DFT results

When V_N in β-Si3N4 (No. 176) (N 2c site on the threefold axis, +1 charge state, free-carrier scattering neglected, defect concentration 1 × 10²⁰ cm⁻³, directionally averaged) is calculated with r2SCAN + T-matrix and Boltzmann transport (remark: this method missed its lab check on dopants that give free carriers; the defect's scattering is probably a little low; this method makes the pure crystal's conductivity far too high; a lower structure may have been missed; this charge state may not be the stable one), the extra thermal resistivity at T = 300 K is 4.6 m K/kW.